First-principles data

With rev-vdW-DF2//r2SCAN+rVV10, we obtain for Pt(MeCp)Me3 adsorbed on Si(100)-(2×1), with one OH and one H on each dimer, and every OH on the same side of the row (coverage 0.85 per nm², intact) (remark: not checked against measurements) an adsorbate binding energy Eb (more negative = stronger binding) of -0.58 eV.
Calculations on CH₂C adsorbed on the Al/Rh-terminated RhAl(110) surface with RPBE//rev-vdW-DF2 (remark: the same calculation in rev-vdW-DF2 missed its lab check) yield a formation energy with CH₄(g) and H₂(g) as reference states of 3.36 eV.
With ωB97M(2)//PBE0-D3(BJ), we obtain for the gas-phase reaction Zr(N(CH3)2)3Cp → Zr(CH3NCH2)(N(CH3)2)Cp + HN(CH3)2 (remark: not checked against measurements) a ΔH_298K of reaction of 204.4 kJ mol⁻¹.
Calculations on the reaction MoO(NH2)* → Mo(NH)(OH)* on Mo/N-terminated β-Mo2N(001) with harmonic transition-state theory on RPBE//rev-vdW-DF2 (remark: a much lower path may exist) yield a 200 °C forward rate constant, log10(k/s⁻¹) of -14.4, a 300 °C forward rate constant, log10(k/s⁻¹) of -9.6, a 400 °C forward rate constant, log10(k/s⁻¹) of -6.3 and a log₁₀ of the backward rate constant kb (s⁻¹) at 300 °C of -4.9.